Compound; Theory; Remark; Result
coherently strained Pd on Ta(110); RPBE; the same calculation in r2SCAN+rVV10 missed its lab check on wetting; "per-atom atomization energy of the first adsorbed monolayer, to free atoms and the bare substrate 4.29 eV; first-monolayer subsurface energy relative to the surface overlayer, per atom (negative if burial is favoured) 1.04 eV"
coherently strained Nb on Re(0001); DFT (PBEsol); "the same calculation in r2SCAN+rVV10 missed its lab check on wetting; the program warned about an electronic state"; per-atom atomization energy of the first adsorbed monolayer, to free atoms and the bare substrate 7.66 eV
pseudomorphic Nb on Ag(110); rev-vdW-DF2; "the same calculation in r2SCAN+rVV10 missed its lab check on wetting; the program warned about an electronic state"; per-atom atomization energy of the first adsorbed monolayer, to free atoms and the bare substrate 5.31 eV
pseudomorphic Nb on bare Ta-terminated theta-TaN(0001); rev-vdW-DF2; "the same calculation in r2SCAN+rVV10 missed its lab check on wetting; the program warned about an electronic state"; per-atom atomization energy of the first adsorbed monolayer, to free atoms and the bare substrate 7.55 eV